Calculations on a Mo dopant on a Zr site (MoZr) in hafnium zirconium carbide HfZrC2 (R-3m, #166) (+1% (0001) biaxial strain ({111} of the parent cubic lattice), 1 out of 8 replaced) with PBE yield a ΔE_sub of 2.01 eV. Calculations on a substitutional B dopant (BC) in C (carbon) (Fd-3m, #227) (on 1 of 54 sublattice sites) with PBEsol+D3(BJ) (remark: doubtful: it includes the strain energy of another functional's geometry) yield a ΔE_sub of 1.19 eV. Calculations on an In dopant on a Ti site (InTi) (site 1 of 2) in hafnium titanium oxide HfTi3O8 (C222, #21) (on 1 of 9 sublattice sites) with r2SCAN (remark: doubtful: it includes the strain energy of another functional's geometry) yield a ΔE_sub of 7.08 eV. With PET-OMat-S (machine-learned potential), we obtain for Ga substituting for Sn (next to 3 Ge and 1 Si) in Sn2SiGe3 (P3m1) (1 in 8) a ΔE_sub of -0.14 eV. Calculations on Ba substituting for Sr in SrPt2 (Fd-3m) (1 in 8) with PET-OMat-S (machine-learned potential) yield a ΔE_sub of 0.46 eV. With PBE, we obtain for a N dopant on an O site (NO) in indium copper oxide InCu3O2 (R-3m, #166) (on 1 of 8 sublattice sites) a ΔE_sub of 2.59 eV. With PET-OMat-S (machine-learned potential), we obtain for In substituting for Zn in Mg3ZnN (R-3m) (1 in 7) a ΔE_sub of -0.04 eV. With PBEsol, we obtain for a Sb dopant on a Nb site (SbNb) in NbO (niobium monoxide) (Pm-3m, #221) (on 1 of 12 sublattice sites) a ΔE_sub of 3.84 eV.